Calculated properties

crystal & space group & system & theory & remark & result \\
\hline
Br atom elimination from SnBrI upon gas-phase electron capture to leave the SnI⁻ anion & - & - & r2SCAN-D4//ωB97X-D3(BJ) & not checked against measurements & thermochemical reaction threshold ΔE(0 K) 1.77 eV \\
gas-phase dissociative ionization e⁻ + SnMe3(SMe) → SnMe3⁺ + SMe + 2 e⁻ & - & - & B2GP-PLYP-D3(BJ)//ωB97X-D3(BJ) & not checked against measurements & thermochemical reaction threshold ΔE(0 K) 9.39 eV \\
Ru(cyclo-C(CHCH$_3$)CHCHCHCHCH)(CH$_2$CHCHCH$_2$) adsorbed on the Ru(0001) surface & - & - & optB88-vdW//rev-vdW-DF2 & the same calculation in rev-vdW-DF2 missed its lab check & formation energy E$_f$ with respect to solid ruthenium and gaseous CH$_4$ and H$_2$ 9.26 eV \\
amorphous InGaZnO4 (cooled at 270 K/ps) & - & O atom (bonded to 2 In and 2 Zn; 3.19 Å from the defect) at an O vacancy (charge 0; the missing O was bonded to 1 In, 1 Ga and 1 Zn; nearest metals Ga at 1.6 Å, In at 2.4 Å, Zn at 2.5 Å, Zn at 2.8 Å and In at 3.0 Å) & HSE06 on r2SCAN geometries & such values missed their lab check; a learned potential made the glass; it may ionize in a larger cell & C_Q(¹⁷O) -3.37 MHz \\
(Zn, W) co-doped layered hexagonal AlN with 25% Zn and 8.33% W on the cation sites, layers held flat & - & fully relaxed, single Al$_{32}$Zn$_{12}$W$_4$N$_{48}$ SQS & r2SCAN+rVV10 & not checked against measurements; a structure wasn't relaxed in its final electronic state; an electronic state is unsure; a structure has almost no gap, so the k-mesh may be too coarse & energy relative to the wurtzite phase 208.0 meV per formula unit \\
(2×2)-O_fcc/Ir(111) at θ_O = 0.25 & - & Cl atom (bonded to Si, and to Ir of the surface) of intact adsorbed SiMe3Cl, at a coverage of 0.98/nm² & PBEsol ΔSCF on r2SCAN+rVV10 geometries & its lab check passed, but had no case like this; at best metastable, as a reacted form is lower & Cl 2p3/2 binding energy (referenced to the Fermi level, calibrated to one measured line) 199.20 eV \\
Ag on Nb's site in amorphous NbN & - & mean over sites & RPBE on r2SCAN geometries & not checked against measurements; a learned potential made the glass & E$_{sub}$ (vs. bulk Ag and bulk Nb) 3.21 eV \\
zinc-blende GaP & - & $\mathrm{Ti_{Ga}}$, charge state +1, free-carrier scattering neglected & r2SCAN + T-matrix and Boltzmann transport & this method missed its lab check on dopants that give free carriers; the defect's scattering is probably a little low & lattice thermal conductivity at room temperature for a defect concentration of 1 × 10¹⁷ cm⁻³ 104 W m-1 K-1; lattice thermal conductivity κ$_L$ (300 K, 1e18 defects/cm³) 102 W m-1 K-1; lattice thermal conductivity at room temperature for a defect concentration of 1 × 10¹⁹ cm⁻³ 89.2 W m-1 K-1; κ$_{ph}$ (T = 300 K, N$_{def}$ = 1 × 10²⁰ cm⁻³) 49.9 W m-1 K-1; lattice thermal conductivity (LTC) with 1 × 10^21 defects/cm^3 at room temperature 19.8 W m-1 K-1 \\
surface-bound Si$_2$Cl$_6$ on (10$\bar{1}$1)-oriented hexagonal MoSi$_2$ with silicon termination & - & - & r2SCAN+rVV10//rev-vdW-DF2 & the same calculation in rev-vdW-DF2 missed its lab check & chemisorption or physisorption energy (negative if bound) -0.56 eV; formation energy referenced to gas-phase HCl, SiH$_4$ and H$_2$ -5.48 eV \\
(110) face of molybdenum with a half monolayer of atomic oxygen adsorbed in threefold hollow positions (2×1 periodicity) & - & reaction Hf(NMe2)4 → C8H23HfN4* + H* (by C-H scission, on the surface's metal atoms; Hf(NMe2)4 = tetrakis(dimethylamido)hafnium), 1.12 nm² supercell, gas pressure 10 Pa & transition-state theory on rev-vdW-DF2//r2SCAN+rVV10 & this method missed its lab check on sticking probabilities; a lower path may exist; assumes that the H is carried off; crowded by its periodic images; other bonds change too; the adsorbed molecule has a nearly broken bond; with estimated vibrations & log₁₀ of the net reaction rate per surface site (s⁻¹) at 150 °C, side reactions ignored 3.6; log₁₀ of the net reaction rate per surface site (s⁻¹) at 250 °C, side reactions ignored 4.1; log₁₀ of the net reaction rate per surface site (s⁻¹) at 350 °C, side reactions ignored 4.0; log₁₀ of the net reaction rate per surface site (s⁻¹) at 450 °C, side reactions ignored 4.0 \\
diamond cubic Si & Fd-3m & C on Si's site next to interstitial Cr, charge 0, spin 2, about Cs symmetry, nucleus: Si with 4 Si at 2.35 to 2.38 Å, 5.02 Å from the atom with the most spin, mean of 2 alike & HSE06 & the isotropic part lacks core polarization & A$_{iso}$(²⁹Si) -5.35 MHz; ²⁹Si anisotropic hyperfine parameter b (with A∥ = a + 2b) -0.39 MHz \\
α-quartz SiO2 & P3221 & C on O's site next to Ge on Si's site, charge 0, spin 1, about C1 symmetry & DD-PBE0 on HSE06 geometries & such values missed their lab check; not corrected for spin contamination & ZFS parameter D (spin-spin only) 24833 MHz; unsigned ZFS E value (electron spin dipolar term only) 441 MHz \\